Calculated properties

| compound | space group | case | method | remark | result | expt. |
|---|---|---|---|---|---|---|
| ZnAsS | Pnma | (010) surface, 3.7 Å film | LDA | - | ionization energy 5.2 eV | - |
| cubic ordered GaSb0.75P0.25 | P-43m, No. 215 | neutral Sb vacancy, supercell size: 32 atoms | GGA-PBE | - | mean outward shift of the defect site's first shell of neighbours -0.302 Å; largest shift of a host atom 0.839 Å | - |
| 2H-SiC | P63mc | B substituting for C, 1 in 24 | BLYP | - | computed widest gap near the Fermi level 2.360 eV; computed gap between filled and empty levels 0.000 eV | undoped SiC (2H, P63mc): band gap 3.3 eV (indirect) |
| Sn2Ge2Se3S5 | - | sheet | GGA-PBE | doubtful | electron affinity 5.6 eV | - |
| orthorhombic MgZnSnO4 | Imma, No. 74 | - | GGA-PBE | - | shear modulus (Hill average) 56.26 GPa; Young's modulus (Hill average) 149.4 GPa; highest zone-centre vibration of the computed cell 664.8 cm⁻¹; energy of mixing from Zn2SnO4 and Mg2SnO4 in the Fd-3m structure -1.797 meV/atom; Poisson's ratio (Hill average) 0.328; longitudinal speed of sound in a polycrystal 6.338 km/s | - |
| AlGaAs2 | Cm | (010) surface, 17.9 Å film | optB88-vdW | - | electron affinity 3.8 eV | - |
| trigonal PtCu2(11-20) | P-3m1, No. 164 | 4.0 Å thin film | GGA-PBEsol | - | work function 4.9 eV | - |
| orthorhombic PdZnAl6 | Pmmm, No. 47 | - | WC | - | density of states within about 0.4 eV of the Fermi level 0.344 states/eV per atom | - |